DFT results

crystal  space group  system  method  typical distance from V to the nearest V [Å]  typical distance from V to the nearest Al [Å]  typical distance from Al to the nearest Al [Å]
vanadium trialuminide (Al3V)  No. 139  antisite mixing between the sublattices, D0₂₂ long-range order S = 0.75, where S = 1 is the ordered compound and S = 0 the random solid solution  DFT (PBEsol)  2.81  2.64  2.66